Computed values

elementary step SiH₃* + * → SiH₂* + H* on Mo₃Si(110) with Si termination by r²SCAN+rVV10//rev-vdW-DF2 (remark: not checked against measurements) -> energy of reaction with all species adsorbed separately 0.13 eV
non-crystalline SiO₂ with 4.1 surface OH groups per square nanometer, reaction O-[C4H12NSi]* + Hf(OiPr)4 → O-Hf(OiPr)3* + [C4H12NSi]OiPr (Hf(OiPr)4 = tetraisopropoxohafnium) at a full inhibitor layer of bis(dimethylamino)dimethylsilane (bound by SiMe2(NMe2)2 + H* → SiC4H12N* + C2H7N; 2.1 per nm²), 1.45 nm² cell by optB88-vdW//r²SCAN+rVV10 (remark: not checked against measurements; one patch of a glass that a learned potential made; the slab has a lower form) -> E(adsorbed products) − E(separated reactants) -0.20 eV, ΔE, separated reactants → separated products -0.44 eV
amorphous Si₂N₂O functionalized with NH₂ at 1.7/nm², OH at 3.4/nm² and NH at 3.4/nm², reaction O-H* + SiHCl3 → O-SiHCl2* + HCl, 1.18 nm² cell by optB88-vdW//r²SCAN+rVV10 (remark: not checked against measurements; its edge-sharing tetrahedra may be unusually reactive; one patch of a glass that a learned potential made; the slab has a lower form) -> ΔE, separated reactants → separated products -0.63 eV
reaction Hf(N(CH3)2)N* → HfN* + N(CH3)2* on Hf/N-terminated HfN(100) by r²SCAN+rVV10//rev-vdW-DF2 (remark: this method puts whole depositions too far uphill; the program warned about an electronic state) -> energy of reaction with all species adsorbed separately 0.68 eV
bare C54-TiSi2(001), reaction HfCp2Me2 → C12H15Hf* + H* (by C-H scission; HfCp2Me2 = bis(cyclopentadienyl)dimethylhafnium), 1.57 nm² cell by optB88-vdW//r²SCAN+rVV10 (remark: not checked against measurements; its electronic state is in doubt; other bonds change too; the slab has a lower form) -> E(adsorbed products) − E(separated reactants) -0.87 eV
organosilicate glass (SiCOH) with CH2 as a quarter of its bridges (modelled as Si32C16O48H32), reaction Si-O + H2 → Si-H + H-O of one molecule with one Si-O bond, at one 1.62 Å bond picked as typical, with the attacked Si bonded to 3 O and 1 C, and the leaving O to 2 Si at an angle of 138° to the bond by rev-vdW-DF2 on r²SCAN+rVV10 geometries (remark: the same calculation in r2SCAN+rVV10 missed its lab check on reaction energies; the glass is a bond-switching model) -> reaction energy relative to the gas-phase molecule and the pristine glass (negative = exothermic) 1.81 eV
detachment of trimethylenemethane from Ru(tmm)(CO)₂ to form Ru(CO)₂ on Ru(101̄1) (reactant and both products adsorbed), tmm: trimethylenemethane by RPBE//rev-vdW-DF2 (remark: this method puts whole depositions too far uphill) -> energy of reaction with all species adsorbed separately -0.35 eV
carbon-depositing step CNH* → NH* + C* on the (111) face of nickel by RPBE//rev-vdW-DF2 (remark: not checked against measurements) -> energy of reaction with all species adsorbed separately 0.46 eV
hydrogenated a-SiCN containing 39 atom % H (Si₃₆N₂₂C₂₈H₅₄ supercell), reaction Si-H + H2O → Si-OH + H2 of one molecule with one Si-H bond, at one 1.49 Å bond picked as typical, with the attacked Si bonded to 1 H and 3 C, and the leaving H to 1 Si by rev-vdW-DF2 on r²SCAN+rVV10 geometries (remark: the same calculation in r2SCAN+rVV10 missed its lab check on reaction energies; the glass is a bond-switching model) -> E(reacted glass) + E(gas-phase by-product) − E(pristine glass) − E(gas-phase reactant) -0.96 eV
elementary step C₂H₄* + O* → CH₂CH* + OH* on Rh(211) by r²SCAN+rVV10//rev-vdW-DF2 (remark: not checked against measurements; the slab's lower magnetic state isn't used) -> energy of reaction with all species adsorbed separately -0.17 eV
loss of one H from AlH₂(N(CH₃)₂)* to form AlH(N(CH₃)₂)* and H* on Al-terminated RuAl(100) by RPBE//rev-vdW-DF2 (remark: this method puts whole depositions too far uphill) -> energy of reaction with all species adsorbed separately 0.44 eV
non-crystalline Ta₂O₅ with 4.7 surface OH groups per square nanometer, reaction Ru(acac)2(CO)2 → Ru(acac)(CO)2* + acac* (Ru(acac)2(CO)2 = bis(acetylacetonato)dicarbonylruthenium), 1.27 nm² cell by HSE06-D3(BJ)//r²SCAN+rVV10 (remark: not checked against measurements; one patch of a glass that a learned potential made; the slab has a lower form) -> ΔEr for forming the adsorbed products from the non-interacting reactants, with the surface annealed -0.52 eV